## MnPd9Pt2 (P-3m1, No. 164), on the lattice of MnPt2Ni9
GGA-PBEsol results
average nearest-neighbor distance: 2.506 angstrom
average distance from the Pd site to its 12 nearest neighbors: 2.527 angstrom

## CNb2S2, ultrathin sheet, +3% uniaxial strain along a shortest lattice vector
DFT-LDA results
average nearest-neighbor distance: 2.304 angstrom
thickness d from the bottommost to the topmost atom: 5.567 angstrom
minimum first-shell coordination distance d_min of S: 2.469 angstrom
distance from sulfur to the furthest atom in its first coordination sphere: 2.484 angstrom
in-plane lateral strain: -0.644 %

## cuprite (red copper oxide), +3% biaxial strain in the (111) plane, other dimensions held
GGA-PBE results
average nearest-neighbor distance: 1.897 angstrom
minimum first-shell coordination distance d_min of Cu: 1.892 angstrom
distance from copper to the furthest atom in its first coordination sphere: 1.901 angstrom

## nickel monosilicide (Pmmn, No. 59), +3.6% biaxial strain in the (010) plane, other dimensions held
GGA-PBEsol results
average nearest-neighbor distance: 2.401 angstrom
minimum first-shell coordination distance d_min of Ni: 2.401 angstrom
distance from nickel to the furthest atom in its first coordination sphere: 2.430 angstrom

## PbSrRu2O6 (Imm2), on the lattice of BaSrRu2O6
GGA-PBEsol results
average nearest-neighbor distance: 2.101 angstrom
average distance from the Pb site to its 12 nearest neighbors: 2.805 angstrom

## CuInTe2 (I-42d), +2.25% biaxial strain in the (110) plane, other dimensions held
GGA-PBE results
average nearest-neighbor distance: 2.707 angstrom
minimum first-shell coordination distance d_min of Te: 2.645 angstrom
distance from tellurium to the furthest atom in its first coordination sphere: 2.909 angstrom

## CsO8P2Sb (P-3, No. 147), +1.6% uniaxial strain along [0001], other dimensions held
GGA-PBEsol results
average nearest-neighbor distance: 1.709 angstrom
minimum first-shell coordination distance d_min of Cs: 3.147 angstrom
distance from cesium to the furthest atom in its first coordination sphere: 3.147 angstrom

## S2Se4Sn2Ti (P3m1, No. 156), +2% uniaxial strain along [11-20], other dimensions held
PBE+D3(BJ) results
average nearest-neighbor distance: 2.617 angstrom
minimum first-shell coordination distance d_min of S: 2.580 angstrom
distance from sulfur to the furthest atom in its first coordination sphere: 2.605 angstrom